Simulation summary

hexagonal Ni7Mn (space group P-6m2) / PBEsol+SOC / DOS near EF (about ±0.2 eV): 1.452 states/eV per atom / maximum local spin moment: 3.165 μB / maximum absolute m_orb over all atomic sites: 0.062 μB